Calculations on the aqueous conversion of [Fe(NH2OH)(H2O)5]³⁺ (octahedral, sextet, ligand bound by 1 O on N, protonated at amine N) to [Fe(NH2OH)(H2O)6]³⁺ (capped octahedral, sextet, ligand bound by 1 O on N, protonated at amine N) (balanced by liquid water; ligand, in any protonation state: hydroxylamine) with ωB97M-V/SMD//B3LYP-D4 with no outer waters (remark: not checked against measurements) yield a standard-state Gibbs free energy change (25 °C) of 42.2 kJ mol⁻¹.